Sc6FeCo (space group I4/mmm, no. 139) / r²SCAN / mean atomic volume: 20.6 A^3/atom